Calculated properties

1. ZrSi2 [Cmcm], Cr on Zr's site: optB86b-vdW on r²SCAN geometries magnetic moment on the Cr atom 2.19 μB
2. zircon (ZrSiO4), P_Si-P_Si, charge +1, spin 1/2, about Cs symmetry, nucleus: Zr with 8 O at 2.18 to 2.37 Å, with the most spin: HSE06 (remark: hardly checked against measurements for such a metal; this charge is never the stable one; much of the isotropic part may be the PAW potential's error; the isotropic part is numerically unsure by about 3 MHz; the orbital term is left out, and may be large; the isotropic part lacks core polarization) ⁹¹Zr isotropic hyperfine coupling constant 163 MHz
3. GeO2 with an amorphous structure, reaction Ge-O + CH3OH → Ge-OCH3 + H-O of one molecule with one Ge-O bond, attack on Ge bonded to 4 O, cleaving one 1.77 Å bond to O that bridges 2 Ge at 111°, site chosen for low product energy: transition-state theory on r²SCAN+rVV10 (remark: not checked against measurements; a learned potential made the glass; other bonds change too; the attacked bond doesn't fully break; no tunnelling or back reaction) log10 of the frequency factor in s⁻¹ at 25 °C, zero-point term included 14.8, log10(k/s⁻¹) at 400 °C, with the molecule already next to the bond 6.7, log10 of the reaction rate per bond in s⁻¹ at 400 °C, in equilibrium with the gas at 1 bar 5.5, log10 of the frequency factor in s⁻¹ at 400 °C, zero-point term included 13.6, log10(k/s⁻¹) at 900 °C, with the molecule already next to the bond 9.3, log10 of the reaction rate per bond in s⁻¹ at 900 °C, in equilibrium with the gas at 1 bar 5.2
4. pristine (10-10) face of AlN, ordered monolayer of the phosphonic acid C12H27O3P (R-PO(OH)2 → RPO3H* + H*, R = dodecyl, H* on a surface anion): rev-vdW-DF2 (remark: not checked against measurements; a small difference, which magnifies errors; at one density or more, protons moved, so the layer isn't quite the equation's product; at one density or more, the molecules pull a cation off the surface, and may etch it) reaction energy ΔEr per molecule inserted into the monolayer (from 3.24 to 4.32 molecules/nm², negative if downhill) -3.8 eV
5. hydroxylated α-Al2O3(0001) termination with 15.3 μ-OH/nm², surface O atom (bonded to H and 2 Al, and to Hf of the adsorbate; level with the adsorbate-free surface's top heavy atom) beside the adsorbed product of the step O-H* + O-Hf(OH)3* → (O)2Hf(OH)2* + H2O (earlier: HfCl4 binds at O-H and loses Cl as HCl, then H2O replaces the grafted group's Cl with OH, releasing HCl (three times)), coverage 0.73 × 10¹⁴ cm⁻²: r²SCAN on r²SCAN+rVV10 geometries (remark: the product may have lower forms) Bader effective charge of oxygen in the ground state -1.46 e, O Bader charge (core-hole state, incl. hole charge) -1.08 e
6. rutile SnO2 [#136], point defect Cr_Sn, lowest formation energy configuration for each q: DD-r²SCAN (remark: not checked against measurements) relaxation volume in charge state -1 with the Fermi level at the valence band maximum -3.5 Å³, relaxation volume in charge state -1 with the Fermi level at the conduction band minimum -12.1 Å³
7. Ga vacancy (V_Ga) near the heterojunction of pseudomorphic Al0.5Ga0.5N with GaN(0001), 1.0 Å into Al0.5Ga0.5N from interface 2, N-face GaN (000-1) / Al0.5Ga0.5N, 4-fold N coordination: HSE06 (remark: one site in one model) integrated spin density in charge state -3 0.00 μB, shortest N-N distance across the vacancy in charge state -3 3.53 Å
8. fivefold-coordinated site on GaF3(01-12), reaction Ga(N2H4)* + N2H4(g) → Ga(N2H4)2* at a top Ga atom (originally bonded to 5 F), surface unit cell of 2.01 nm²: r²SCAN+rVV10 (remark: not checked against measurements; a state may be metastable) ΔE_rxn for the ligand-uptake step -1.71 eV